Within PBEsol, hexagonal PdSrSb(11-20) surface in P-6m2 (film thickness 11.3 Å) is found to have a density of states within about 0.2 eV of the Fermi energy of 0.592 states/eV per atom.
The (100) surface of LaSb2 in P4/nmm (13.6 Å film) was studied in r2SCAN, where its workfunction equals 3.14 eV.
Within PBEsol, Cu3InO6 in C2/m is found to have a density of states within about 0.4 eV of the Fermi energy of 0.616 states/eV per atom, a degree of spin polarisation around EF of 0.46 % and a maximum atom-resolved spin moment of 0.202 μ_B.
Y2InP in R-3m was studied in PBEsol, where its c13 equals 45.78 GPa, its c33 equals 93.43 GPa, its c44 equals 42.90 GPa, its Poisson's ratio νH in the Hill approximation equals 0.295, its polycrystalline longitudinal sound velocity equals 4.438 km s⁻¹ and its polycrystalline shear wave velocity equals 2.394 km s⁻¹.
Within r2SCAN, a neutral missing As atom (next to 1 B) in monoclinic Al₃B₂As₅ in Cm (30-site supercell, all Δμ = 0 relative to the elemental phases) is found to have an energy of formation of 3.56 eV.
Within RS-DDH, rhombohedral GaIn₂N₃ in R3 is found to have a calculated maximum gap around the Fermi energy of 1.067 eV and a calculated gap between the highest occupied and lowest unoccupied levels of 1.067 eV.
triclinic NbSe₂Cl₂ in P-1 was studied in HSE06+D3 (remark: doubtful), where its me* equals 1.22 m_0.
tetragonal Ru₃NbTaCa in I4/mmm was studied in SevenNet-l3i5 (machine-learned potential), where its cell volume per atom equals 17.4 A^3/atom.
tetragonal CuAgSc₄(110) surface in P4/mmm (film thickness 4.6 Å) was studied in r²SCAN+D3(BJ), where its density of states within about 0.2 eV of the Fermi energy equals 0.932 states/eV per atom and its maximum atom-resolved spin moment equals 0.016 μ_B.
Within SevenNet-0 (machine-learned potential), orthorhombic RuSbP in Pmn2₁ is found to have an E_form of -0.41 eV atom⁻¹.
Within PET-OMat-S (machine-learned potential), a neutral missing Pt atom (next to 8 Al and 2 Cu) in orthorhombic Al₈CuPt₂Ir in C222 (36-site supercell, all Δμ = 0 relative to the elemental phases) is found to have an energy of formation of 2.46 eV.
Within r2SCAN, Hf3FeRh2 in P4/mmm is found to have a density of states within about 0.2 eV of the Fermi energy of 0.612 states/eV per atom, a degree of spin polarisation around EF of 18.42 % and a maximum atom-resolved spin moment of 1.673 μ_B.
Within PBEsol+SOC, a neutral Hf-on-Sb antisite in HfRuSb in F-43m (24-atom cell) is found to have a density of states within about 0.4 eV of the Fermi energy of 0.841 states/eV per atom.
Within r2SCAN, Hf replacing Zr in cubic AgAuZrMg in F-43m (1/8 substitution) is found to have a substitution energy E_sub of 0.25 eV.
Within HSEsol, orthorhombic Ti₃GeC(110) surface in Cmcm (film thickness 12.1 Å) is found to have a workfunction of 3.52 eV.
Si replacing Al in A15 AlMo₃ in Pm-3n (1/8 substitution) was studied in HSE06, where its density of states within about 0.4 eV of the Fermi energy equals 0.386 states/eV per atom.
Within r²SCAN+SOC, Rb replacing K (site 1 of 2) in trigonal PbTa₂K₃O₉ in P-3m1 (1/6 substitution) is found to have a density of states within about 0.4 eV of the Fermi energy of 0.468 states/eV per atom.
tetragonal Sr₆Sb₃O₂(101) surface in I4/mmm (film thickness 4.9 Å) was studied in r2SCAN, where its mean distance to the closest neighbouring atom equals 2.673 angstrom, its film thickness t from the outermost nuclear positions equals 3.832 angstrom and its separation of the closest pair of atoms equals 2.379 angstrom.
Within r2SCAN, rhombohedral Ga₂InLa₄(10-11) surface in R-3m (film thickness 4.5 Å) is found to have a surface energy γ of 0.83 J/m2.
InGaAlSb3 in Amm2 was studied in PBEsol, where its compression modulus equals 52 GPa.
orthorhombic Ru₃Co₂Ir₄ in Immm was studied in r2SCAN, where its density of states within about 0.4 eV of the Fermi energy equals 0.985 states/eV per atom.
trigonal Ni₂TiSi₆(10-10) surface in P-3m1 (film thickness 12.8 Å) was studied in HSEsol (remark: doubtful: it includes the strain energy of another functional's geometry), where its surface energy γ equals 1.68 J/m2.
monoclinic Ru₂Y₄Mg₃(110) surface in P2/m (film thickness 10.2 Å) was studied in SG4, where its density of states within about 0.2 eV of the Fermi energy equals 0.799 states/eV per atom.
A neutral Co-on-Ni antisite (site 3 of 3) in hexagonal Ni₇Co in P-6m2 (24-atom simulation cell) was studied in PBEsol, where its density of states within about 0.4 eV of the Fermi energy equals 1.436 states/eV per atom, its degree of spin polarisation around EF equals -70.96 %, its total spin moment ms of the cell equals 19.98 μ_B and its maximum atom-resolved spin moment equals 1.791 μ_B.
Within PBEsol, tetragonal Pd₂Pt₂Sr₂P₃(100) surface in I-4m2 (film thickness 8.3 Å) is found to have a surface energy γ of 1.29 J/m2.
A neutral Ru interstitial in hexagonal Ru₂CaBa₃O₉ in P6₃/mmc (30-atom simulation cell) was studied in HSE06 (remark: not the ground state), where its calculated maximum gap around the Fermi energy equals 1.458 eV, its calculated gap between the highest occupied and lowest unoccupied levels equals 1.458 eV, its total spin moment ms of the cell equals 8 μ_B and its maximum atom-resolved spin moment equals 1.581 μ_B.
orthorhombic In₂YN₃ in Immm was studied in PBEsol, where its cell volume per atom equals 13.2 A^3/atom.
Within HSE06, Cu3Au-type Ni₃Pt(311) surface (film thickness 4.3 Å) is found to have a density of states within about 0.2 eV of the Fermi energy of 0.207 states/eV per atom, a degree of spin polarisation around EF of 0.24 % and a maximum atom-resolved spin moment of 1.276 μ_B.
Sc replacing W in 2H-tungsten(IV) telluride (1/8 substitution) was studied in HSE06 (remark: doubtful), where its total spin moment ms of the cell equals 1 μ_B and its maximum atom-resolved spin moment equals 0.234 μ_B.
tetragonal ScSr₂O₃Cl(100) surface in P4/nmm (film thickness 8.1 Å) was studied in MACE-MPA-0 (machine-learned potential), where its surface energy γ equals 0.64 J/m2.
Cd replacing Ag in orthorhombic Al₅Ag₂Sr in Immm (1/8 substitution) was studied in HSE06, where its density of states within about 0.4 eV of the Fermi energy equals 0.260 states/eV per atom.
Within PBEsol, a (10-10)-oriented film of Al₃IrNb₂ (about 9 Å thick, orientation given in the ordered crystal's axes, with cobalt in place of the outermost aluminum) is found to have a density of states within about 0.2 eV of the Fermi energy of 0.724 states/eV per atom, a degree of spin polarisation around EF of -35.72 % and a maximum atom-resolved spin moment of 1.418 μ_B.